Calculated properties

r²SCAN+rVV10 gives Cs2NaNdI6 (Fm-3m, No. 225) a valence-band separation E_v1 − E_v2 of 0.00 eV.
r2SCAN gives AgC3O5N5 (P21/c, No. 14) a valence-band separation E_v1 − E_v2 of 0.00 eV.
r²SCAN+rVV10 predicts that C14H9ClN2O2S (P-1, No. 2) has a valence-band separation E_v1 − E_v2 of 0.06 eV.
r2SCAN gives Rb2Ti6O13 (C2/m, No. 12) a valence-band separation E_v1 − E_v2 of 0.00 eV.